ωB97M-V//ωB97X-D3(BJ) run on gas-phase dissociative electron attachment e⁻ + GaMe2(CF3) → GaMe2⁻ + CF3 (remark: not checked against measurements) finished: thermochemical onset at 0 K = 2.38 eV